{"formula": "Ag(111) on top of TeO2(101)", "xc": "r2SCAN+rVV10 with HSE06 band edges", "remark": "this method failed a lab check: a barrier's change between two metals on one substrate", "n-type Schottky barrier [eV]": 1.25, "p-type Schottky barrier [eV]": 2.87}
{"formula": "C2/m CuAl(11-2) on P42/mnm TiO2(110)", "xc": "r2SCAN+rVV10 with HSE06 band edges", "remark": "this method failed a lab check: a barrier's change between two metals on one substrate", "n-type Schottky barrier [eV]": 0.379, "p-type Schottky barrier [eV]": 3.00}
{"formula": "Be(10-11) on top of ZnCN2(110)", "xc": "r2SCAN+rVV10 with HSE06 band edges", "remark": "this method failed a lab check: a barrier's change between two metals on one substrate", "n-type Schottky barrier [eV]": 2.59, "p-type Schottky barrier [eV]": 2.33}
{"formula": "Nb2O5(100) covered by Pt(111)", "xc": "r2SCAN+rVV10 with HSE06 band edges", "n-type Schottky barrier [eV]": 0.776}